Computed values

## sodium hexachloromolybdate(III) [P-31c, trigonal]
r2SCAN+U+rVV10 results
mass density: 2.57 g/cm3
formation energy with respect to competing phases: -2 meV atom⁻¹

## YMgSn [P4/nmm]
GGA-PBE results
mass density: 4.99 g/cm3
formation energy with respect to competing phases: 68 meV atom⁻¹
crystal binding energy relative to isolated atoms: 3.49 eV/atom
total density of states (TDOS) at EF: 0.75 per eV per atom